Calculated properties

* TaWS4, sheet, +0.75% uniaxial strain in its plane, at right angles to a shortest lattice vector: DFT (PBEsol) in-plane transverse strain -0.188 %
* Mg$_3$SSe$_5$Zn$_3$ [P3m1]: RPBE harmonic mean of the directional hole effective masses 0.476 m_0